Simulation summary

crystal & symmetry & case & functional & remark & result \\
\hline
trigonal Al3 Ga2 In1 N6 & P3m1, #156 & -2.4% (10$\bar{1}$0) biaxial strain, out-of-plane dimension fixed & DFT (r2SCAN) & - & energy relative to the unstrained structure 20.15 meV per atom; average in-plane stress (tensile positive) -12.23 GPa \\
tetragonal Al7 In1 N8 & P4/mmm, #123 & +3% (001) biaxial strain, out-of-plane dimension fixed & PET-MAD-S 1.6 (machine-learned potential) & - & energy relative to the unstrained structure 26.45 meV per atom; average in-plane stress (tensile positive) 14.69 GPa \\
rhombohedral Mg1 O2 Zn1 & R3m, #160 & -0.8% equibiaxial strain in (0001) & DFT (PBEsol) & - & energy relative to the unstrained structure 1.335 meV per atom; average in-plane stress (tensile positive) -2.077 GPa \\
monoclinic Al1 B2 N3 & Cm, #8 & uniaxial [001] strain of +2% & DFT (r2SCAN) & - & energy relative to the unstrained structure 2.029 meV per atom; σ (uniaxial, tension positive) 4.133 GPa \\
rhombohedral Co4 Ge1 Si3 & R3, #146 & -0.75% equibiaxial strain in (0001) & DFT (PBEsol) & - & energy relative to the unstrained structure 1.603 meV per atom; average in-plane stress (tensile positive) -3.154 GPa \\
orthorhombic Si4 Ti1 V1 & Amm2, #38 & -1.2% equibiaxial strain in (010) & DFT (PBEsol) & - & energy relative to the unstrained structure 3.186 meV per atom; average in-plane stress (tensile positive) -3.199 GPa \\
MgZn4O5 & C2/m & -1.5% biaxial strain in the (001) plane & MACE-MPA-0+D3(BJ) (machine-learned potential) & - & energy relative to the unstrained structure 4.126 meV per atom; average in-plane stress (tensile positive) -4.564 GPa \\
Y3ScO6 & R3 & +1% biaxial strain in the (10-10) plane, other dimensions held & DFT (LDA) & - & energy relative to the unstrained structure 2.805 meV per atom; average in-plane stress (tensile positive) 3.356 GPa \\
tetragonal Al1 Ga1 P2 & P$\bar{4}$m2, #115 & uniaxial strain ∥ [100]: +1.5%, transverse dimensions constant & GFN1-xTB (tight binding) & - & energy relative to the unstrained structure 1.896 meV per atom; σ (uniaxial, tension positive) 1.830 GPa \\
orthorhombic Ba3 O9 Sn1 Ti2 & Pmm2, #25 & uniaxial [010] strain of +3% & rigid-ion Morse (force field) & doubtful & energy relative to the unstrained structure 5.609 meV per atom; σ (uniaxial, tension positive) 4.377 GPa \\
monoclinic Ge2 S1 Te1 & Pm, #6 & +0.8% equibiaxial strain in (001) & DFT (PBE) & - & energy relative to the unstrained structure 0.628 meV per atom; average in-plane stress (tensile positive) 0.642 GPa \\
trigonal Al1 N3 Sc2 & P$\bar{3}$m1, #164 & uniaxial strain ∥ [0001]: +1.6%, transverse dimensions constant & DFT (r2SCAN) & - & energy relative to the unstrained structure 3.835 meV per atom; σ (uniaxial, tension positive) 7.942 GPa \\
cristobalite-type BAsO4 & I-4 & +1.5% biaxial strain in the (001) plane & optB86b-vdW & - & energy relative to the unstrained structure 0.673 meV per atom; average in-plane stress (tensile positive) 0.924 GPa \\
tetragonal Mo4 N4 Ta3 W1 & P4mm, #99 & -0.75% equibiaxial strain in (001) & PET-MAD-S 1.6 (machine-learned potential) & - & energy relative to the unstrained structure 2.488 meV per atom; average in-plane stress (tensile positive) -4.412 GPa \\
tetragonal Al3 Co1 Cu1 & I4mm, #107 & +2% equibiaxial strain in (001) & DFT (PBEsol) & doubtful & energy relative to the unstrained structure 4.715 meV per atom \\
Ba3ZrSn2O9 & P4/mmm & +1% uniaxial strain along [001], other dimensions held & DFT (PBEsol) & - & energy relative to the unstrained structure 1.118 meV per atom; σ (uniaxial, tension positive) 2.812 GPa \\
Nb1 S4 Se4 Ta1 Zr2 & - & two-dimensional structure, +0.75% equibiaxial in-plane strain & DFT (PBEsol) & - & energy relative to the unstrained structure 1.041 meV per atom; mean normal membrane stress (tension positive) 0.725 N/m \\
tetragonal Fe1 Ni6 Pt1 & P4/mmm, #123 & +4.5% (001) biaxial strain, out-of-plane dimension fixed & EAM (force field) & - & energy relative to the unstrained structure 47.66 meV per atom; average in-plane stress (tensile positive) 13.02 GPa \\
hexagonal B4 Ir5 & P6$_3$/mmc, #194 & +3% equibiaxial strain in (0001) & DFT (PBEsol) & doubtful & energy relative to the unstrained structure 18.41 meV per atom \\
alpha-quartz SiO2 & P3121 & -0.5% biaxial strain in the (0001) plane & non-SCC DFTB (tight binding) & - & energy relative to the unstrained structure 0.146 meV per atom; average in-plane stress (tensile positive) -0.388 GPa \\
rhombohedral As1 Cl1 La1 Rb1 & R3m, #160 & +0.5% equibiaxial strain in (0001) & DFT (PBEsol) & - & energy relative to the unstrained structure 0.268 meV per atom; average in-plane stress (tensile positive) 0.301 GPa \\
Mo4MnFeB4 & P4/m & +3% biaxial strain in the (001) plane & SevenNet-0 (machine-learned potential) & - & energy relative to the unstrained structure 17.60 meV per atom; average in-plane stress (tensile positive) 9.395 GPa \\
MgS & F-43m & +0.75% uniaxial strain along [111] & SevenNet-0+D3(BJ) (machine-learned potential) & - & energy relative to the unstrained structure 0.312 meV per atom; σ (uniaxial, tension positive) 0.607 GPa \\
MgZnSn2O6 & R3 & +2.4% biaxial strain in the (0001) plane & SevenNet-0 (machine-learned potential) & - & energy relative to the unstrained structure 12.36 meV per atom; average in-plane stress (tensile positive) 6.873 GPa \\